{"formula": "TiNb4MoGa2 intermetallic", "sg": "#115", "xc": "r²SCAN", "heat of formation [eV/atom]": -0.25}
{"formula": "HfTaZnGa4Ge", "sg": "P2", "case": "(12-1) surface", "xc": "r²SCAN", "E_surf [J m-2]": 1.34}
{"formula": "titanium aluminum nitride Ti3AlN", "sg": "#63", "xc": "r²SCAN", "net spin moment [Bohr magnetons per atom]": 0.00}
{"formula": "iron cobalt silicide FeCo2Si6", "sg": "#164", "xc": "r²SCAN", "highest magnetic moment on any atom [μ_B]": 0.66, "volume magnetization μ0M [T]": 0.00, "spin polarization ratio at the Fermi energy (absolute value) [%]": 0.00, "E(lowest non-FM order) − E(FM) [meV per magnetic atom]": -5}
{"formula": "aluminum molybdenum oxide AlMoO3", "sg": "#11", "xc": "r2SCAN+U", "compression modulus [GPa]": 126}
{"formula": "hR24-WB3", "xc": "r²SCAN", "net spin moment [Bohr magnetons per atom]": 0.00}
{"formula": "CsAg intermetallic", "sg": "#221", "xc": "r²SCAN", "net spin moment [Bohr magnetons per atom]": 0.00}
{"formula": "LiAu2Sn intermetallic", "sg": "#225", "xc": "r2SCAN, from the Fermi surface", "average plasma frequency [eV]": 7.01}